La<sub>4</sub>CSe<sub>3</sub> (P2/c, monoclinic) / r2SCAN+rVV10 / barycentre of the filled part of the Se 4p band referenced to the Fermi energy -4.08 eV
Ti<sub>4</sub>GeN<sub>2</sub> (Cmcm, orthorhombic) / DFT-r2SCAN / width of the hyperbolic region 0.00 eV / mean imaginary part of the interband dielectric function from 800 to 2500 nm 42
YCoP (P6<sub>3</sub>/mmc, hexagonal) / r2SCAN + spin-orbit coupling / magnetocrystalline anisotropy constant -0.64 MJ/m³ / magnetic anisotropy energy (MAE) -0.20 meV per magnetic atom / spin magnetization 0.13 T
Ba<sub>2</sub>Mg<sub>12</sub>Sn<sub>7</sub> (P-3, trigonal) / DFT-r2SCAN / bulk modulus B 43 GPa
NaLiBe<sub>2</sub>F<sub>6</sub> (C2/c, monoclinic) / DFT-r2SCAN / number of electrons in occupied 2p states per F atom 5.7 / band center ε_2p − E<sub>VBM</sub> of occupied F states -1.41 eV
weberite strontium pyroantimonate / DFT-r2SCAN / energy separation between the two highest valence bands 0.11 eV
aluminum diboride (P6/mmm, hexagonal) / DFT-r2SCAN / first-neighbor distance r(B–B) 1.73 Å / shortest Al–B bond length 2.38 Å
C<sub>4</sub>H<sub>6</sub>NO<sub>5</sub>Rh (P2<sub>1</sub>/c, monoclinic) / r2SCAN+rVV10 / formation energy from the elements -0.6 eV per atom